Computed values

Task: estimate the AM05 result for orthorhombic TaRh3Co3Al in Amm2, No. 38 (+2.25% shear strain between [001] and [010]).
Answer: N(E) within ~0.2 eV of EF 0.999 states/eV per atom

Q: What does DFT (LDA) give for YScCTe in P63mc?
A: The N(E) within ~0.2 eV of EF is 0.283 states/eV per atom.

Q: What does DFT (r2SCAN) give for rhombohedral Zr4Ir2Co in R-3m, No. 166 (at 4 GPa)?
A: The N(E) within ~0.2 eV of EF is 0.519 states/eV per atom, the spin polarization near the Fermi level is 29.79 % and the maximum atom-resolved spin moment is 1.527 Bohr magnetons.

Task: estimate the optPBE-vdW result for TiZn2Al5 in C2/m (+2% biaxial strain in the (010) plane).
Answer: N(E) within ~0.2 eV of EF 0.337 states/eV per atom

Task: estimate the DFT (LDA) result for Sb in R-3m.
Answer: N(E) within ~0.2 eV of EF 0.222 states/eV per atom

Q: What does vdW-DF3-opt1 give for trigonal SnPt2S2Se4 in P3m1, No. 156?
A: The N(E) within ~0.2 eV of EF is 0.123 states/eV per atom.

Task: estimate the optPBE-vdW result for Ta7Mo in P4/mmm (-1% biaxial strain in the (001) plane).
Answer: N(E) within ~0.2 eV of EF 1.253 states/eV per atom and average in-plane stress (σxx + σyy)/2 (tensile > 0) -2.684 GPa

Q: What does DFT (LDA) give for tetragonal VRu8 in I4/mmm, No. 139?
A: The N(E) within ~0.2 eV of EF is 1.194 states/eV per atom.

Task: estimate the mTASK result for tetragonal MoFeIr2 in P4/mmm, No. 123 (-1.2% uniaxial strain along [001]).
Answer: N(E) within ~0.2 eV of EF 0.575 states/eV per atom and mean Fermi speed 4.628 10⁵ m/s

Q: What does hybrid DFT (HSE06) give for monoclinic CoMnNi4 in Pm, No. 6?
A: The N(E) within ~0.2 eV of EF is 0.230 states/eV per atom, the spin polarization near the Fermi level is -4.78 % and the maximum atom-resolved spin moment is 3.799 Bohr magnetons.

Task: estimate the TM result for tetragonal Cs2Cd2PBi in P4mm, No. 99.
Answer: N(E) within ~0.2 eV of EF 0.071 states/eV per atom

Task: estimate the DFT-PBEsol result for orthorhombic PtNi4Zn in Cmmm, No. 65 (no spin).
Answer: N(E) within ~0.2 eV of EF 1.672 states/eV per atom and relative energy E_rel (FM-initialized state taken as zero) 13.64 meV per Ni atom

Q: What does DFT (r2SCAN) give for tetragonal Co2NiGa3 in P4/mmm, No. 123 (-1% biaxial strain in the (001) plane)?
A: The N(E) within ~0.2 eV of EF is 0.407 states/eV per atom, the strain energy is 0.444 meV per atom and the average in-plane stress (σxx + σyy)/2 (tensile > 0) is -0.980 GPa.

Q: What does r2SCAN+rVV10 give for a sheet of Nb2S3Te (+1.6% uniaxial strain along a shortest lattice vector)?
A: The N(E) within ~0.2 eV of EF is 0.723 states/eV per atom.

Q: What does DFT (r2SCAN) give for orthorhombic Ba3Pb2Ge2 in Immm, No. 71?
A: The N(E) within ~0.2 eV of EF is 0.570 states/eV per atom.

Q: What does r2SCAN+SOC give for Ti3Te in Pm-3n (+2% uniaxial strain along [001])?
A: The N(E) within ~0.2 eV of EF is 1.424 states/eV per atom, the strain energy is 3.808 meV per atom and the σ (uniaxial, tension positive) is 3.264 GPa.

Q: What does vdW-DF give for tetragonal Ti4IrCo in P4/mmm, No. 123 (+2.4% shear strain between [100] and [001])?
A: The N(E) within ~0.2 eV of EF is 0.609 states/eV per atom and the spin polarization near the Fermi level is 3.65 %.

Task: estimate the HLE17 result for orthorhombic SrPdNiAl5 in Imm2, No. 44.
Answer: N(E) within ~0.2 eV of EF 0.326 states/eV per atom

Task: estimate the DFT-PBEsol result for rhombohedral AISe in R-3m, No. 166 (+2% uniaxial strain along [11-20]).
Answer: N(E) within ~0.2 eV of EF 0.366 states/eV per atom, mean Fermi speed 4.730 10⁵ m/s, strain energy 1.705 meV per atom and σ (uniaxial, tension positive) 1.375 GPa

Q: What does DFT-PBEsol give for monoclinic CoCu2Al4 in C2/m, No. 12 (+2% biaxial strain in the (001) plane)?
A: The N(E) within ~0.2 eV of EF is 0.527 states/eV per atom, the strain energy is 5.278 meV per atom and the average in-plane stress (σxx + σyy)/2 (tensile > 0) is 2.733 GPa.

Q: What does DFT-PBEsol give for tetragonal La2RhAl4Ge2 in I4/mmm, No. 139?
A: The N(E) within ~0.2 eV of EF is 0.481 states/eV per atom, the VRH shear modulus G is 54.68 GPa, the E_VRH is 135.4 GPa, the stiffness matrix element C11 is 167.1 GPa, the stiffness matrix element C12 is 48.35 GPa and the stiffness matrix element C13 is 40.32 GPa.

Task: estimate the r2SCAN+SOC result for tetragonal Sc3HfZn4 in P4/mmm, No. 123.
Answer: N(E) within ~0.2 eV of EF 0.752 states/eV per atom

Q: What does OFR2 give for cubic trimanganese silicide in Pm-3n, No. 223 (at 2 GPa)?
A: The N(E) within ~0.2 eV of EF is 1.269 states/eV per atom, the spin polarization near the Fermi level is 44.36 % and the maximum atom-resolved spin moment is 0.762 Bohr magnetons.
When Mn3Si (DO3, Fm-3m) at ambient pressure is measured, the ordered moment is 1.7 μB (for Mn, B site, neutron diffraction).

Task: estimate the DFT (LDA) result for ZrNi2Si2 in I4/mmm (-1% biaxial strain in the (100) plane).
Answer: N(E) within ~0.2 eV of EF 0.553 states/eV per atom